Simulation summary

Cs2HgTe(211) surface (Fm-3m)
functional: r²SCAN+rVV10
remark: perhaps lowered by a distortion
surface energy: 0.32 J/m2

Hf2NbSi2(201) surface (P4/mbm)
functional: r²SCAN
surface energy: 2.26 J/m2

Ra3Sr3Sb2N2(10-10) surface (P63/mmc)
functional: r²SCAN+rVV10
remark: may be polar
surface energy: 0.70 J/m2

Zr2CoAl8(100) surface (P4/mmm), spin-restricted
functional: r²SCAN
surface energy: 1.69 J/m2

Sr2RuTaO6(111) surface (C2/m)
functional: r²SCAN
surface energy: 1.42 J/m2

HfNbC2(100) surface (I41/amd)
functional: r²SCAN
surface energy: 1.65 J/m2

Ti6Co7Al16(110) surface (Fm-3m)
functional: r²SCAN
surface energy: 2.03 J/m2

B2F4(10-2) surface (P21/c)
functional: r²SCAN+rVV10
surface energy: 0.16 J/m2

Tb2V2O7(111) surface (Fd-3m)
functional: r²SCAN
surface energy: 0.91 J/m2

GdZnGa3 (Pm-3m), (110) surface
functional: r²SCAN+rVV10
surface energy: 0.93 J/m2

Y9Al5S21 (R3), (01-12) surface
functional: r²SCAN
surface energy: 0.73 J/m2

NaGeBO4 (I-4), (102) surface
functional: r²SCAN
remark: may be polar
surface energy: 1.38 J/m2

ScZn12(321) surface (I4/mmm)
functional: r²SCAN
surface energy: 1.16 J/m2

Cu2ZnGeTe2S2 (Pmn21), (010) surface
functional: r²SCAN
surface energy: 0.17 J/m2

SrCo2Ga3(20-21) surface (P6/mmm)
functional: r²SCAN
surface energy: 0.99 J/m2

Ta4GaSi (P4/mcc), (332) surface
functional: r²SCAN
surface energy: 2.70 J/m2

Cs3SbS3 (P213), (111) surface
functional: r²SCAN+rVV10
surface energy: 0.29 J/m2

ZrNiIr(101) surface (Imma), spin-restricted
functional: r²SCAN
surface energy: 2.33 J/m2

Zr2CuSi4(021) surface (Cmcm)
functional: r²SCAN
surface energy: 1.82 J/m2

Mg4CdSe5 (Cmc21), (310) surface
functional: r²SCAN
surface energy: 0.48 J/m2

CoAl6(101) surface (Cmcm), spin-restricted
functional: r²SCAN
surface energy: 0.98 J/m2

AgMgGaSe3(010) surface (Cc)
functional: r²SCAN+rVV10
surface energy: 0.48 J/m2

L12 Mg3In (Pm-3m), (110) surface
functional: r²SCAN
surface energy: 0.71 J/m2

Nb2Mn3Al(11-21) surface (P63/mmc)
functional: r²SCAN
surface energy: 2.34 J/m2